gas-phase electron-impact dissociative ionization TiCl4(NH3) + e⁻ → Cl⁺ + TiCl3(NH3) + 2e⁻ by PBE0-D3(BJ)//ωB97X-D3(BJ) (remark: not checked against measurements) -> thermochemical threshold energy at 0 K 16.17 eV
Sc,F-codoped polar orthorhombic Hf0.5Zr0.5O2 (Pca2₁) with Sc on 6.25% of cation sites and F on 3.12% of anion sites, cell relaxed to zero stress, single Hf15Zr15Sc2O62F2 SQS, all units switched together via the tetragonal structure by r2SCAN+rVV10 (remark: not checked against measurements) -> switching barrier 66.0 meV per formula unit, energy of the reversed state relative to the start, with the dopants left in place 8.7 meV per formula unit, spontaneous polarization (half the charge switched along c) 51.1 μC/cm²
the (10-12)[1-210] symmetric tilt grain boundary in hcp Ru by r2SCAN + Landauer transport (remark: this method missed its lab check; may not be converged) -> specific resistance 0.544 fΩ m², mean electron reflection probability 48.6 %, Landauer conductance per area 0.8950 ×10¹⁵ S/m²
gas-phase reaction AlH2Br → AlH + HBr by transition-state theory on r2SCAN-D4//PBE0-D3(BJ) (remark: not checked against measurements; the saddle lies below the separated products) -> log10 of the high-pressure rate constant in s⁻¹ (200 °C) -16.4, log10 of the high-pressure rate constant in s⁻¹ (300 °C) -10.7, log10 of the high-pressure rate constant in s⁻¹ (400 °C) -6.8